DFT results

rev-vdW-DF2 predicts that the band of the bend of OH bonded to Si (mixed with the Si-O stretch of OH bonded to Si; motion of the slab's own bonds; the 3rd highest in wavenumber of 3 such; 2 modes per cell) at the reacting site before the step O-H* + SiMe3(OMe) → O-SiMe2(OMe)* + CH4 on amorphous SiO$_2$ with 4.1 OH/nm² (slab model with a cell area of 1.5 nm²) (remark: not checked against measurements; one small patch, and a learned potential made the glass) has a per-cell infrared absorption intensity for light polarized normal to the surface of 86 km/mol. r2SCAN+rVV10 gives the band of the rock of CH3 bonded to N (mixed with the antisymmetric N-C stretch of CH3 bonded to N; the 3rd highest in wavenumber of 3 such; 2 modes per cell) at the reacting site after the step Si-H* + Mo(NtBu)2(NMe2)2 → Si-Mo(NtBu)2(NMe2)* + HNMe2 on H-passivated Si(100)-2×1 surface made up of H–Si–Si–H dimers (slab model with a cell area of 1.2 nm²) (remark: not checked against measurements; the product may have lower forms) a per-cell infrared absorption intensity for light polarized normal to the surface of 0.0 km/mol. PBEsol gives the band of the Al-O stretch of O bonded to Al, C and Ru (one mode per cell) at the reacting site after the step AlMe2(OiPr) → AlMe(OiPr)* + Me* on clean Ru(0001) surface (slab model with a cell area of 1.0 nm²) (remark: not checked against measurements; the product may have lower forms) a per-cell infrared absorption intensity for light polarized normal to the surface of 2.6 km/mol.